{"formula": "HfTaB4", "sg": "P6/mmm", "case": "(11-20) surface, 9.3 Å film", "xc": "r²SCAN", "γ_surf [J/m^2]": 2.78}
{"formula": "(100)-oriented Co3Ag2Al surface", "sg": "C2/m", "case": "4.1 Å thick film", "xc": "PBEsol", "electron work function [eV]": 4.30}
{"formula": "(100)-oriented beta-MoB surface", "sg": "Cmcm", "case": "7.8 Å thick film", "xc": "HSE06", "electron work function [eV]": 4.36}
{"formula": "tetragonal SrHfO3", "case": "substitutional vanadium on the Sr site, 1 of 8 replaced", "xc": "r2SCAN+D3(BJ)", "remark": "doubtful: the cell's symmetry or starting geometry may have kept it from a lower structure", "substitution energy [eV]": 4.92}
{"formula": "Sc6AsS5", "sg": "C2/m", "xc": "PBEsol", "bulk modulus B_0 [GPa]": 106}
{"formula": "(110)-oriented IrNiSi surface", "sg": "F-43m", "case": "11.5 Å thick film", "xc": "PBEsol", "density of electronic states g(E) within roughly 0.2 eV on either side of the Fermi level [states/eV per atom]": 0.580}
{"formula": "NiAg5Cu6Sn4", "sg": "Pm", "case": "neutral vacant Sn site (VSn) (next to 8 Ag and 4 Cu), cell size N_atoms = 32", "xc": "HSEsol", "density of electronic states g(E) within roughly 0.4 eV on either side of the Fermi level [states/eV per atom]": 0.267}
{"formula": "(110)-oriented YAg2In surface", "sg": "Fm-3m", "case": "9.7 Å thick film", "xc": "r2SCAN+rVV10", "density of electronic states g(E) within roughly 0.2 eV on either side of the Fermi level [states/eV per atom]": 0.538}
{"formula": "Hf2PdZnGe2", "sg": "Pmc21", "case": "Al substituting for Zn, 1 in 4", "xc": "SOGGA", "density of electronic states g(E) within roughly 0.4 eV on either side of the Fermi level [states/eV per atom]": 0.509}
{"formula": "Pd2AuSi4", "sg": "R-3m", "xc": "PET-OMAD-S (machine-learned potential)", "bulk modulus B_0 [GPa]": 141}
{"formula": "BaMgZn2Ga2", "sg": "P-3m1", "xc": "HSE12s", "density of electronic states g(E) within roughly 0.2 eV on either side of the Fermi level [states/eV per atom]": 0.388}
{"formula": "(10-10)-oriented Mn surface", "sg": "P63/mmc", "case": "8.5 Å thick film", "xc": "PBEsol", "remark": "doubtful", "avg. NN distance r_NN [Å]": 2.392, "height difference between the highest and lowest nuclei in the film [Å]": 7.665, "shortest interatomic contact [Å]": 2.383}
{"formula": "Pt2Si", "sg": "I4/mmm", "xc": "HSEsol", "density of electronic states g(E) within roughly 0.4 eV on either side of the Fermi level [states/eV per atom]": 0.216}
{"formula": "(010)-oriented Au2GaTe3 surface", "sg": "Cc", "case": "19.7 Å thick film", "xc": "r²SCAN", "electron work function [eV]": 5.12}
{"formula": "Ti2Al3", "sg": "P4/m", "case": "substitutional Ga on the Al site (GaAl) (next to 6 Al and 6 Ti), 1 of 24 replaced", "xc": "r²SCAN", "lattice parameter a [Å]": 6.286, "c-axis length [Å]": 4.017, "avg. dopant–NN distance (12 neighbors) [Å]": 2.820, "volume change per atom [%]": -0.158}
{"formula": "YInO3", "sg": "P63cm", "case": "substitutional P on the O site (PO) (site 3 of 4), 1 of 18 replaced", "xc": "r2SCAN+rVV10", "substitution energy [eV]": 7.41}
{"formula": "RbTlTaSBr5", "sg": "Imm2", "xc": "vdW-DF3-opt2", "remark": "doubtful: it includes the strain energy of another functional's geometry", "E_mix (ref. Tl2TaSBr5 and Rb2TaSBr5, both I4mm) [meV per atom]": 0.767}
{"formula": "Hf2ZrTiO8", "sg": "Pm", "xc": "HSE06", "calculated maximum gap around the Fermi energy [eV]": 3.788, "calculated E_gap (HOMO-LUMO) [eV]": 3.788}
{"formula": "Pd9ZnBi2", "sg": "P4/mmm", "xc": "LDA", "density of electronic states g(E) within roughly 0.4 eV on either side of the Fermi level [states/eV per atom]": 0.504}
{"formula": "(100)-oriented Y3Ir surface", "sg": "Pnma", "case": "3.6 Å thick film", "xc": "LDA", "remark": "doubtful: it includes the strain energy of another functional's geometry", "γ_surf [J/m^2]": 1.62}
{"formula": "double perovskite Sr2AlNbO6", "case": "substitutional Na on the Nb site (NaNb), 1 of 4 replaced", "xc": "PET-OMat-S (machine-learned potential)", "substitution energy [eV]": 11.55}
{"formula": "Mg2WMoO6", "sg": "R3", "case": "substitutional N on the O site (NO) (site 2 of 2), 1 of 24 replaced", "xc": "r²SCAN", "density of electronic states g(E) within roughly 0.4 eV on either side of the Fermi level [states/eV per atom]": 0.194, "degree of spin polarisation around E_F [%]": -76.97, "net μ_spin per cell [μ_B]": 9, "largest atomic spin magnetic moment [μ_B]": 1.733}
{"formula": "Zr5Sn3P", "sg": "P63/mcm", "case": "substitutional As on the P site (AsP), 1 of 4 replaced", "xc": "r2SCAN+SOC", "density of electronic states g(E) within roughly 0.4 eV on either side of the Fermi level [states/eV per atom]": 0.485}
{"formula": "(100)-oriented Ba5Mg surface", "sg": "C2/m", "case": "20.5 Å thick film", "xc": "PBEsol", "γ_surf [J/m^2]": 0.35}
{"formula": "ordered SnS1.25Te0.75", "sg": "Pm", "xc": "SG4", "density of electronic states g(E) within roughly 0.4 eV on either side of the Fermi level [states/eV per atom]": 0.184}
{"formula": "(100)-oriented FeCoPt2 surface", "sg": "I4/mmm", "case": "3.8 Å thick film", "xc": "EAM (force field)", "γ_surf [J/m^2]": 2.71}
{"formula": "(100)-oriented InAl2P2As surface", "sg": "I-4m2", "case": "8.0 Å thick film", "xc": "HISS", "calculated minimum direct band gap [eV]": 2.698}
{"formula": "NbAu", "sg": "P4/mmm", "xc": "r²SCAN", "lattice parameter a [Å]": 2.878, "c-axis length [Å]": 4.191, "density [g/cm3]": 13.86, "avg. NN distance r_NN [Å]": 2.878, "shortest interatomic contact [Å]": 2.878}
{"formula": "1T-PtSe2", "sg": "P-3m1", "case": "substitutional Sb on the Pt site (SbPt), 1 of 9 replaced", "xc": "HSE06+D3(BJ)", "density of electronic states g(E) within roughly 0.4 eV on either side of the Fermi level [states/eV per atom]": 0.196}
{"formula": "Pd2NiAu3Sn6", "sg": "C2/m", "case": "(110) surface, 8.1 Å film", "xc": "r²SCAN", "γ_surf [J/m^2]": 0.93}
{"formula": "(10-10)-oriented V2Mo3Cr4 surface", "sg": "P-3m1", "case": "3.6 Å thick film", "xc": "r²SCAN", "electron work function [eV]": 4.02}
{"formula": "PtTe", "sg": "R-3m", "case": "substitutional S on the Te site (STe), 1 of 14 replaced", "xc": "HSE06+D3(BJ)", "density of electronic states g(E) within roughly 0.4 eV on either side of the Fermi level [states/eV per atom]": 0.361}